Q: What does r2SCAN+rVV10 give for Sr2ErPaBi4 (P2/m)?
A: The me*[010] is 2.0 m_0, the electron effective mass along an axis tilted 4 degrees from [101] is 2.5 m_0 and the electron effective mass along an axis tilted 6 degrees from [10−1] is 13 m_0.